transition-state theory on r²SCAN+rVV10 (no better than guessing on published processes) gives the initial uptake of bis(cyclopentadienyl)cobalt after the inhibitor acetylacetone (enol) (100 Pa; a full layer wherever it stays) on clean Cu(111) vs. amorphous SiO2 with 4.1 OH/nm² (precursor supplied at 10 Pa) (remark: this method missed its lab check on sticking probabilities; first steps on ideal surfaces, not a film's selectivity; one patch of a glass that a learned potential made; the limits are for a further step that takes 1 s or no time; the slab has a lower form; this approach missed its lab check on selectivity; uptake on Cu(111) is rough) a lower bound on log10 of the ratio of uptake rates, Cu(111) to SiO2, at 250 °C of -7.5, a lower bound on log10 of the ratio of uptake rates, Cu(111) to SiO2, at 350 °C of -7.0, a maximum log10 ratio of uptake rates, Cu(111) over SiO2, at 250 °C (upper bound) of -5.1 and a maximum log10 ratio of uptake rates, Cu(111) over SiO2, at 350 °C (upper bound) of -4.1.